Computed values

At the DFT-PBEsol level, a single Sb adatom at a densely packed step edge of Mo(110) (remark: the same calculation in r2SCAN+rVV10 missed its lab check on barriers) shows an upper-terrace diffusion barrier (hopping) of 0.601 eV, a migration barrier along the step bottom, by hopping of 0.489 eV, an energy barrier for an adatom at the upper step edge to hop down to the lower terrace of 0.902 eV, a ΔE_ES for the hopping mechanism, E_TS(descent) − E_TS(terrace) of 0.547 eV, a descent saddle-point energy for the exchange mechanism, relative to the upper-edge adsorption site of 0.999 eV and an additional step-edge barrier for exchange descent, taken as descent saddle energy minus terrace saddle energy of 0.644 eV.

According to DFT-r2SCAN, an In atom (bonded to 5 O; 3.55 Å from the defect) at interstitial H (charge -1; as a hydroxyl; nearest metals Zn at 2.3 Å, Ga at 2.3 Å, In at 2.6 Å, Ga at 2.7 Å and Ga at 3.2 Å) in amorphous InGaZnO₄ (a-InGaZnO₄) (remark: not checked against measurements; a learned potential made the glass; it may ionize in a larger cell; metals trap two of the electrons, and in HSE06 such forms are almost never as stable as charge +1; includes a lasting rearrangement of the glass; without the cell's charged background, about 0.2 eV higher per unit of positive charge; with the core hole its sign may differ) has an In 1s binding energy shift in the initial-state approximation, relative to the In mean in the pristine film of 0.14 eV and an initial-state In 1s core-level binding energy shift relative to the same atom in the defect-free structure of -0.25 eV.

At the rev-vdW-DF2//r2SCAN+rVV10 level, the reaction aniline → NHPh* + H* (by N-H scission, opening one of the surface's Si-N bonds) on amorphous Si₃N₄, surface groups: 4.3 NH₂/nm² + 4.3 NH/nm² (cell footprint 1.16 nm²) (remark: r2SCAN+rVV10 missed its lab check on barriers; its edge-sharing tetrahedra may be unusually reactive; one patch of a glass that a learned potential made; the adsorbed and transition states count from slightly different forms of the surface; the slab has a lower form) shows a barrier height measured from the adsorbed state of 1.53 eV.

According to rev-vdW-DF2 on r2SCAN+rVV10 geometries, the reaction Si-O + H2S → Si-SH + H-O of one molecule with one Si-O bond in organosilicate glass (SiCOH) with two methyl groups to three Si (modelled as Si27C18O45H54) (at one 1.64 Å bond picked for a low product, with the attacked Si bonded to 3 O and 1 C, and the leaving O to 2 Si at an angle of 134° to the bond) (remark: barely checked against measurements; the glass is a bond-switching model; probably about 0.2 eV too low, to judge by coupled cluster on molecules) has an activation energy E_a from the lowest-energy pre-reaction state at the bond of 1.87 eV.

According to DFT-HSE06, a single N-for-O substitution in amorphous-phase Ga₂O₃ (averaged across sites) (remark: a learned potential made the glass; not checked against measurements, and a related check on crystals missed; a single hole may be bound too weakly) has a charge-state transition level (0/+1) under the CBM of 1.60 eV, a charge-state transition level (−1/0) under the CBM of 1.54 eV, a charge-state transition level (0/+1) referenced to the VBM of 1.95 eV and a charge-state transition level (−1/0) referenced to the VBM of 2.02 eV.

According to CCSD(T)//ωB97X-D3(BJ), vapor-phase TiCl(OH)₂ splitting into neutral TiCl(OH) and OH fragments (remark: not checked against measurements) has a bond strength (BDE, 0 K) of 5.19 eV.

At the rev-vdW-DF2 level, Al(CH₃CH(CH₂)CH₃)3/RuAl(100) (Al-terminated) shows a change in zero-point vibrational energy (ZPVE) upon adsorption of -0.02 eV, a q_ads (Bader) of -0.51 e, a work function change upon adsorption at one adsorbate per 1.61 nm² of -0.15 eV and an ω_max of the adsorbate (harmonic) of 3017 1/cm.

According to r2SCAN+rVV10, an O atom (in C5H9O2; bonded to C, and to Si of the surface; accepting an H bond from O) of reacted acetylacetone (enol) (turned into C5H9O2 (with H from the slab, on Si)) on Si(111) surface with each outermost Si atom capped by one H atom (adsorbed at an areal density of 0.87/nm²) (remark: other products may be lower) has an interatomic distance between bonded O and C atoms of 1.46 angstrom, a distance from adsorbate O to the bonded surface Si atom of 1.67 angstrom, a H···acceptor distance of the hydrogen bond accepted from O of 1.82 angstrom and a vertical offset Δz from the highest non-H atom of the pre-adsorption surface of 1.7 angstrom.

According to r2SCAN+SOC, hexagonal SrPd₅ (P6/mmm, #191) (remark: not checked against measurements) has an electron-phonon coupling parameter of 0.374, an a-axis transport EPC constant of 0.373, a transport electron-phonon coupling constant λ_tr along c of 0.436 and a logarithmically averaged phonon energy ħω_log of 10.6 meV.

At the TASK on r2SCAN geometries level, Si3Ge (P-4m2) with Sn on 2.08% of the Ge sites (2.5×10²⁰ cm⁻³) (ordered alloy, periodic array of neutral dopants, at the undoped r2SCAN lattice, no spin-orbit coupling) (remark: not checked against measurements) shows a root-mean-square matrix element for electron scattering by dopants, multiplied by the cell volume, at wavevector transfer 0.38 Å⁻¹ and 0.18 eV from the band edge of 20 eV Å³.

At the RPBE level, θ-CuAl₂ symmetric tilt grain boundary (112)[11̄0] with substitutional P on Cu sites (areal solute density 1.21 atoms/nm²) (remark: not checked against measurements; may include another fault beside the boundary; a lower structure may exist) shows a segregation energy relative to the equivalent site in bulk CuAl₂ (negative if bound), most stable site of -0.11 eV.

According to transition-state theory on ωB97M-V//r2SCAN+rVV10, the reaction [C2H3O2]* + Ru(EtCp)2 → EtCp* + [C2H3O2]Ru(EtCp)* (Ru(EtCp)2 = bis(ethylcyclopentadienyl)ruthenium) at a full inhibitor layer of acetic acid (bound by AcOH + OH* → C2H3O2* + H2O; 5.4 per nm²), less one molecule per cell, on OH-terminated amorphous Al₂O₃ (7.2 OH nm⁻²) (supercell area 1.11 nm², p_gas = 10 Pa) (remark: not checked against measurements; from a constrained structure, not a true saddle; one patch of a glass that a learned potential made; the final products' energy is unknown; the reference layer relaxed to a lower form; the slab has a lower form; with estimated vibrations) has a base-10 logarithm of the per-site net rate in s⁻¹ at 150 °C, assuming no competing reactions of -44.8, a base-10 logarithm of the per-site net rate in s⁻¹ at 250 °C, assuming no competing reactions of -36.7 and a base-10 logarithm of the per-site net rate in s⁻¹ at 350 °C, assuming no competing reactions of -31.2.

According to DFT-r2SCAN, Ge at the Cu position in cuprite cuprous oxide has a closest germanium–oxygen distance, charge state +1 of 2.00 angstrom, a displacement of Ge from the lattice site in charge state +1 of 0.64 angstrom, a closest germanium–oxygen distance, charge state -1 of 1.76 angstrom and a displacement of Ge from the lattice site in charge state -1 of 0.56 angstrom.

According to HSE06 ΔSCF, the mean line of the regular Ga atoms inside the Al0.25Ga0.75N in a stack of pseudomorphic Al0.25Ga0.75N on GaN(0001) (remark: one small model of the interface; the alloy is an ordered stand-in; includes this model's interface dipole) has an E_B(Ga 2p, solid, from GaN VBM) − E_B(Ga 2p, GaCl₃ gas, from E_vac) of -11.04 eV.

At the r2SCAN+rVV10 + harmonic transition-state theory on rescaled rev-vdW-DF2 geometries and vibrations level, outward C diffusion at Ru(101̄0) (1.4 C atoms/nm², from the lowest-energy site at a depth of 2.15–4.3 Å to the lowest-energy site within 2.15 Å below the surface) shows a decadic logarithm of the 200 °C rate coefficient in s⁻¹ of -4.2, a decadic logarithm of the 300 °C rate coefficient in s⁻¹ of -1.2 and a decadic logarithm of the 400 °C rate coefficient in s⁻¹ of 0.9.

According to transition-state theory on HSE06-D3(BJ)//r2SCAN+rVV10, the reaction O-[C4H12NSi]* + Ru(dmpd)2 → O-Ru(dmpd)* + [C4H12NSi]dmpd (Ru(dmpd)2 = bis(2,4-dimethylpentadienyl)ruthenium) at a full inhibitor layer of bis(dimethylamino)dimethylsilane (bound by SiMe2(NMe2)2 + H* → SiC4H12N* + C2H7N; 0.7 per nm²) on methylated amorphous SiO2 (a model of SiOCH), with 2.8 Si-CH3 and 1.4 OH per nm² (1.45 nm² cell, gas at 10 Pa) (remark: not checked against measurements; from a constrained structure, not a true saddle; one patch of a glass that a learned potential made; the final products' energy is unknown; the slab may have a lower form; with estimated vibrations) has a base-10 logarithm of the per-site net rate in s⁻¹ at 150 °C, assuming no competing reactions of -53.0, a base-10 logarithm of the per-site net rate in s⁻¹ at 250 °C, assuming no competing reactions of -43.0 and a base-10 logarithm of the per-site net rate in s⁻¹ at 350 °C, assuming no competing reactions of -36.2.